{"formula": "bare Nb(110) following iodine adsorption, 1.1 × 10¹⁴ cm⁻² I added", "case": "reaction 1/2 I2(g) → I(surface), 0.92 nm² slab cell", "xc": "r2SCAN+rVV10", "remark": "this method missed its lab check", "mean reaction energy (from zero up to this coverage) [eV]": -3.26}
{"formula": "alpha-arsenic telluride", "sg": "C2/m, monoclinic", "case": "Nb substituting for As (Nb(As)), 4i lattice site, nearest-neighbour shell of 6 Te atoms, mean separation 2.87 Å", "xc": "r2SCAN+rVV10 with HSE06 band edges", "remark": "spin-orbit coupling matters here, and is left out; less sure for a partly filled d or f shell; this method missed its lab check", "transition level above valence band (+2/+1) [eV]": 0.36, "transition level below conduction band (+2/+1) [eV]": 0.40}
{"formula": "4H-silicon carbide", "case": "S substituting for Si (S(Si)), 4H polytype, charge -1, spin 1/2, on the quasi-cubic site of Si, about Cs symmetry, nucleus: Si with 4 C at 1.88 to 1.89 Å, 1.88 Å from the atom with the most spin, mean of 2 alike", "xc": "DD-PBE0 on HSE06 geometries", "net spin on the atom (in its Voronoi cell) [electrons]": 0.017}
{"formula": "α-alumina", "sg": "R-3c, rhombohedral", "case": "C substituting for Al (C(Al)), spin-polarized, total moment 1 μB at charge state 0 and 0 μB at charge state -1", "xc": "r²SCAN", "remark": "it has rearranged away from the named sites; this method missed its lab check", "transition level above valence band (0/-1) [eV]": 4.24, "transition level below conduction band (0/-1) [eV]": 2.91}
{"formula": "monolayer H-terminated Ge(111) (one H per top Ge atom) after uptake of a further 9.6 H atoms per nm²", "case": "reaction H(g) → H(surface), 1.25 nm² slab cell", "xc": "HSE06//r2SCAN+rVV10", "remark": "r2SCAN+rVV10 missed its lab check on metals; a rebuilt layer, which a real surface needn't reach", "mean reaction energy (from zero up to this coverage) [eV]": -2.07}
{"formula": "formation of COOH* and H* from HCOOH* on the Mo(110) slab with EtCp preadsorbed at a surface density of 2.3 nm⁻²", "case": "slab cell with a surface area of 1.75 nm²", "xc": "harmonic transition-state theory on RPBE//rev-vdW-DF2", "remark": "the barrier may be far too high, as the path may not begin at the reactant's lowest pose", "log10 of the forward rate constant in s⁻¹ (200 °C)": 7.3, "log10 of the forward rate constant in s⁻¹ (300 °C)": 8.4, "log10 of the forward rate constant in s⁻¹ (400 °C)": 9.1, "log10 of the backward rate constant in s⁻¹ (300 °C, per site at unit coverages)": 7.9}
{"formula": "zinc-blende gallium antimonide", "sg": "F-43m, cubic", "case": "Au substituting for Ga (Au(Ga))", "xc": "r2SCAN+rVV10", "remark": "the spin is unsure", "unpaired electrons (charge -1)": 1, "unpaired electrons (charge -2)": 0.0, "local moment on the Au atom (charge -1, in its PAW sphere) [μB]": 0.09}
{"formula": "elementary step CH3C(C)O* → O* + CH3CC* on an Si-terminated MnP-type RhSi(011) slab (lattice setting b < a < c) carrying 15.2 preadsorbed Si per nm²", "case": "slab cell with a surface area of 1.58 nm²", "xc": "optB88-vdW//rev-vdW-DF2", "remark": "the same calculation in rev-vdW-DF2 missed its lab check on clean surfaces' barriers; the surface itself rearranges; the barrier may be too high, as the path starts above the reactants' lowest state", "activation barrier from the adsorbed reactant [eV]": 1.12}
{"formula": "borophosphosilicate glass with a 3:2:14 molar ratio of boron to phosphorus to silicon (model composition Si28B6P4O75)", "case": "reaction Si-O + H2S → Si-SH + H-O of one molecule with one Si-O bond, one representative site, d(Si–O) = 1.62 Å, ∠Si–O–Si = 136°, attacked Si bound to 4 O, leaving O to 2 Si", "xc": "r2SCAN on r2SCAN+rVV10 geometries", "remark": "barely checked against measurements; the glass is a bond-switching model; probably about 0.2 eV too low, to judge by coupled cluster on molecules", "transition-state energy (relative to the free gas and the empty glass) [eV]": 2.62, "activation barrier (from the molecule's lowest state beside the bond) [eV]": 1.77}
{"formula": "In2O3 in the amorphous phase", "case": "O atom (bonded to 4 In; 3.51 Å from the defect) at interstitial H (charge -1; as a hydroxyl; nearest metals In at 2.3 Å, In at 2.6 Å, In at 2.7 Å, In at 2.9 Å and In at 3.0 Å)", "xc": "r²SCAN", "remark": "such values missed their lab check; a learned potential made the glass; metals trap two of the electrons, and in HSE06 such forms are almost never as stable as charge +1; includes a lasting rearrangement of the glass; the sign means little, as η is near 1", "quadrupole coupling C_Q of ¹⁷O [MHz]": 1.31, "field-gradient asymmetry η": 0.94}
{"formula": "CuAu-I ordered In0.5Ga0.5As", "case": "Ta substituting for Ga (Ta(Ga)), alloy with ordered site occupancies, energetically preferred defect structure taken separately for each charge", "xc": "HSE06", "remark": "not checked against measurements", "change in formation energy at a hydrostatic volume change of -1.5% (charge +2, Fermi level at the valence band top) [meV]": 71, "change in formation energy at a hydrostatic volume change of +1.5% (charge +2, Fermi level at the valence band top) [meV]": -69, "change in formation energy at -2% biaxial strain in the (001) plane (charge +2, Fermi level at the valence band top) [meV]": 252, "change in formation energy at +2% biaxial strain in the (001) plane (charge +2, Fermi level at the valence band top) [meV]": -177, "change in formation energy at -1% strain under uniaxial stress along [100] of the tetragonal cell (charge +2, Fermi level at the valence band top) [meV]": 137, "change in formation energy at +1% strain under uniaxial stress along [100] of the tetragonal cell (charge +2, Fermi level at the valence band top) [meV]": 8}
{"formula": "AlSb (F-43m) with C on 6.25% of the Sb sites (1.1×10²¹ cm⁻³)", "case": "periodic array of neutral dopants, at the undoped r2SCAN+rVV10 lattice, no spin-orbit coupling", "xc": "HSE06 on r2SCAN geometries", "remark": "not checked against measurements", "Fermi level below the valence band edge [eV]": 0.215, "Fermi level below the conduction band edge [eV]": 1.804}
{"formula": "monoclinic hafnium oxide", "sg": "P21/c, monoclinic", "case": "defect pair of Sr substituting for Hf and Nb substituting for Hf (Sr(Hf)–Nb(Hf)), charge -2, spin 1/2, about C1 symmetry, nucleus: Hf with 7 O at 2.07 to 2.26 Å, 3.43 Å from the atom with the most spin", "xc": "HSE06", "remark": "hardly checked against measurements for such a metal; the isotropic part lacks core polarization", "principal ¹⁷⁷Hf hyperfine value (smallest in size) [MHz]": 5.17, "principal ¹⁷⁷Hf hyperfine value (middle in size) [MHz]": 5.39, "principal ¹⁷⁷Hf hyperfine value (largest in size) [MHz]": 5.80}
{"formula": "V_O near the a-Al2O3/1L-MoS2 interface", "case": "4.4 Å from interface 1 in a-Al2O3, coordinated by 3 Al", "xc": "r2SCAN+rVV10", "remark": "one site in one model; one charge is only metastable; not converged with the cell's size; the same calculation in HSE06 missed its lab check", "transition level above valence band of monolayer MoS2 (+1/0) [eV]": 2.20}
{"formula": "single Al adatom on a free-standing pristine 1T-PtS2 monolayer", "xc": "rev-vdW-DF2 on r2SCAN+rVV10 geometries", "remark": "the same calculation in r2SCAN+rVV10 missed its lab check; at its deepest site the atom has taken the place of one Pt, which it pushed off", "binding energy (at its deepest site, against the free atom, positive if bound) [eV]": 4.19}
{"formula": "amorphous indium-zinc oxide (1:2 In:Zn)", "case": "In atom (bonded to 5 O; 3.59 Å from the defect) at an O vacancy holding two H (charge 0; as two H on metals; the missing O was bonded to 1 In and 3 Zn; nearest metals Zn at 1.9 Å, Zn at 2.0 Å, In at 2.1 Å, Zn at 2.7 Å and Zn at 2.9 Å)", "xc": "HSE06 on r2SCAN geometries", "remark": "such values missed their lab check, which had only other elements; a learned potential made the glass", "quadrupole coupling C_Q of ¹¹⁵In [MHz]": 207}
{"formula": "gaseous WCl4(NMe3)", "case": "name: tetrachloro(trimethylamine)tungsten", "xc": "ωB97M-V//ωB97X-D3(BJ)", "remark": "not checked against measurements", "adiabatic electron affinity [eV]": 2.02}
{"formula": "*AlH(CH3)2 decomposition to *AlH(CH3) + *CH3 over the Al-terminated (110) facet of Al3Ta already covered by 5.7 I adatoms per nm²", "case": "slab cell with a surface area of 1.4 nm²", "xc": "RPBE//rev-vdW-DF2", "remark": "the layer rearranges into a higher form than its reference, and a lower one may exist; an adsorbed state may be short-lived; only an estimate, as no saddle converged; further bonds break past the saddle", "reverse activation barrier from the separately adsorbed products [eV]": 0.09}
{"formula": "ordered GeSe0.25S0.75", "sg": "P-1, triclinic", "case": "N substituting for Se (N(Se)), ordered phase of the alloy, optimal growth conditions for incorporation, chemical potentials of -1.03 eV (N) and -0.48 eV (Se) relative to their elemental references", "xc": "r2SCAN+rVV10 with HSE06 band edges", "remark": "the defect may not keep this charge in a larger cell; not checked against measurements", "formation energy with Fermi level at valence band top (charge +1) [eV]": 2.52}
{"formula": "non-crystalline In–Ga–Zn oxide with [In]:[Ga]:[Zn] = 1:1:2", "case": "In atom (with a share of the trapped electrons; neighbours O at 2.10, 2.21, 2.22 and 2.64 Å; nearest metal Zn at 2.60 Å; 1.75 Å from the defect) at an O vacancy with one H 3.1 Å away (charge -1; as H on metal; the missing O was bonded to 2 Ga and 1 Zn; the metals nearest to the vacant site are In at 1.8 Å, Zn at 2.1 Å, Ga at 2.7 Å, In at 3.0 Å and Ga at 3.1 Å)", "xc": "r2SCAN ΔSCF", "remark": "not checked against measurements; a learned potential made the glass; it may ionize in a larger cell; metals trap two of the electrons, and in HSE06 such forms are almost never as stable as charge +1; without the cell's charged background, about 0.2 eV higher per unit of positive charge", "core-level In 3d binding-energy shift (relative to its element's mean in the defect-free film) [eV]": -0.61}
{"formula": "InGaZnO4 in the amorphous phase", "case": "O atom (bonded to 1 In, 1 Ga and 2 Zn; 3.21 Å from the defect) at an O vacancy with one H 2.3 Å away (charge -1; as H on metal; the missing O was bonded to 1 In and 2 Ga; the metals nearest to the vacant site are Ga at 1.5 Å, Zn at 1.6 Å, Zn at 2.3 Å, Ga at 2.5 Å and Ga at 3.0 Å)", "xc": "HSE06 on r2SCAN geometries", "remark": "such values missed their lab check; a learned potential made the glass; metals trap two of the electrons, and in HSE06 such forms are almost never as stable as charge +1", "quadrupole coupling C_Q of ¹⁷O [MHz]": -1.78}
{"formula": "the aqueous cleavage of the Si-O bond of Si(CF3)(OH)2-OSiH3 (a cluster model of a low-k film or a silane's monolayer) by H3PO4", "case": "3 further explicit waters, etchant at 1 mol/L, an alternative to the lowest path found, associative path", "xc": "LC-ωPBE-D3(BJ)/SMD//B3LYP-D4", "remark": "this method missed its lab check", "Gibbs energy barrier at 25 °C (largest rise from the reactants or any minimum reached first) [kJ/mol]": 46.0}
{"formula": "clean (0001) surface of β-Si3N4", "case": "C atom (bonded to H and 2 C; C-C 1.38 to 1.42 Å) of intact adsorbed HfCp(NMe2)3, areal coverage of 0.67 per square nanometer", "xc": "r2SCAN ΔSCF on r2SCAN+rVV10 geometries", "remark": "not checked against measurements; the surface is metastable, as it has a lower form; partly dissociated, with a bond stretched by over 18%; at best metastable, as a reacted form is lower", "initial-state part of the C 1s shift (relative to C bonded to H, 2 C and Hf in gaseous HfCp(NMe2)3) [eV]": 1.65}
{"formula": "wurtzite aluminum nitride", "sg": "P63mc, hexagonal", "case": "defect pair of Zr substituting for Al and S substituting for N (Zr(Al)–S(N)), most stable geometry for each charge state", "xc": "HSE06", "remark": "not checked against measurements", "transition level above the valence band top at a hydrostatic volume change of -1.5% (0/-1) [eV]": 5.552, "transition level above the valence band top at -2% biaxial strain in the (001) plane (0/-1) [eV]": 5.593, "transition level above the valence band top at -1% strain under uniaxial stress along [100] in the most favourable orientation (0/-1) [eV]": 5.540, "transition level above the valence band top at +1% strain under uniaxial stress along [100] in the most favourable orientation (0/-1) [eV]": 5.502}
{"formula": "surface reaction SiH3N(CH3)2(ads) → SiH2N(CH3)2(ads) + H(ads) on Co/Si-terminated CoSi(100) with 13.7 Si adatoms per nm²", "case": "slab cell with a surface area of 1.17 nm²", "xc": "harmonic transition-state theory on optB88-vdW//rev-vdW-DF2", "remark": "the same calculation in rev-vdW-DF2 missed its lab check on clean surfaces' barriers; may be too fast, as any rise to the separated fragments isn't counted", "log10 of the forward rate constant in s⁻¹ (200 °C)": 3.8, "log10 of the forward rate constant in s⁻¹ (300 °C)": 5.3, "log10 of the forward rate constant in s⁻¹ (400 °C)": 6.3, "log10 of the reaction probability per collision from the gas (300 °C)": -4.5}
{"formula": "carbon", "sg": "Fd-3m, cubic", "case": "substitutional Au (Au(C)), charge -2, spin 1/2, about Cs symmetry, nucleus: C with 3 C at 1.47 to 1.50 Å and 1 Au at 1.91 Å, 3.07 Å from the atom with the most spin, mean of 2 alike", "xc": "HSE06", "isotropic ¹³C hyperfine coupling a [MHz]": 4.06, "axial ¹³C hyperfine coupling b (A∥ = a + 2b) [MHz]": 6.95, "net spin on the atom (in its Voronoi cell) [electrons]": 0.054, "net s spin on the atom (in its PAW sphere) [electrons]": 0.002, "net p spin on the atom (in its PAW sphere) [electrons]": 0.034}
{"formula": "oxygen interstitial close to the amorphous HfO2/amorphous InGaZn4O7 interface", "case": "on the a-InGaZn4O7 side, 0.5 Å from interface 1, bonds: 2 O at charge +2, 2 Hf and 1 Zn at charge -2", "xc": "HSE06", "remark": "one site in one model; a metastable level; the glass itself may hold the carrier; the defect moves or rebonds away from this site; its depth differs with its charge; this method missed its lab check", "transition level above valence band of amorphous InGaZn4O7 (+1/0) [eV]": 0.40, "transition level below conduction band of amorphous InGaZn4O7 (+1/0) [eV]": 2.07, "transition level above valence band of amorphous HfO2 (+1/0) [eV]": 0.14, "transition level below conduction band of amorphous HfO2 (+1/0) [eV]": 5.41}
{"formula": "zinc-blende indium phosphide", "sg": "F-43m, cubic", "case": "defect pair of a P-site vacancy and Cd substituting for In (V(P)–Cd(In)), most stable geometry for each charge state", "xc": "DD-r2SCAN", "lowest principal value of the elastic dipole (positive if it expands the crystal) (charge +2, Fermi level at the valence band top) [eV]": 8.3, "middle principal value of the elastic dipole (positive if it expands the crystal) (charge +2, Fermi level at the valence band top) [eV]": 11.0, "highest principal value of the elastic dipole (positive if it expands the crystal) (charge +2, Fermi level at the valence band top) [eV]": 11.0}
{"formula": "ordered Hf0.5Zr0.5O2", "sg": "Pc, monoclinic", "case": "defect pair of an O-site vacancy and Sr substituting for Hf (V(O)–Sr(Hf)), alloy with ordered site occupancies, energetically preferred defect structure taken separately for each charge", "xc": "r²SCAN", "remark": "the supercell may bias an open shell's anisotropy; not checked against measurements", "lowest principal value of the elastic dipole (positive if it expands the crystal) (charge -1, Fermi level at the valence band top) [eV]": 10.0, "middle principal value of the elastic dipole (positive if it expands the crystal) (charge -1, Fermi level at the valence band top) [eV]": 13.5, "highest principal value of the elastic dipole (positive if it expands the crystal) (charge -1, Fermi level at the valence band top) [eV]": 16.3}
{"formula": "bare Si(111), with adatoms and rest atoms (2×2)", "case": "O atom (bonded to C, and to Si of the surface) of intact adsorbed acetic acid, areal coverage of 0.65 per square nanometer", "xc": "HSE06 ΔSCF on r2SCAN+rVV10 geometries", "remark": "not checked against measurements; the real surface's full reconstruction is left out; at best metastable, as a reacted form is lower; a bond of the surface opens", "core-level O 1s binding-energy shift (relative to O bonded to C in gaseous AcOH) [eV]": -2.12}
{"formula": "V(N(CH3)2)4(g) + N2H4(g) → V(N(CH3)2)3(NH2NH)(g) + HN(CH3)2(g)", "xc": "transition-state theory with Eckart tunneling on PBE0-D3(BJ)//ωB97X-D3(BJ)", "remark": "the same calculation in ωB97M-V missed its lab check on rates; part of the path wasn't followed, so the barrier may be higher", "log10 of the rate constant in cm³ molecule⁻¹ s⁻¹ (100 °C, high-pressure limit)": -23.1, "log10 of the rate constant in cm³ molecule⁻¹ s⁻¹ (200 °C, high-pressure limit)": -21.3, "log10 of the rate constant in cm³ molecule⁻¹ s⁻¹ (300 °C, high-pressure limit)": -20.1, "log10 of the rate constant in cm³ molecule⁻¹ s⁻¹ (400 °C, high-pressure limit)": -19.2}
{"formula": "As substituting for Mo in free-standing monolayer 2H-MoS2", "xc": "r2SCAN+rVV10", "remark": "such values missed their lab check", "transition level above valence band (-1/-2) [eV]": 2.43, "transition level below conduction band (-1/-2) [eV]": -0.66, "transition level relative to the vacuum level (-1/-2) [eV]": -3.73}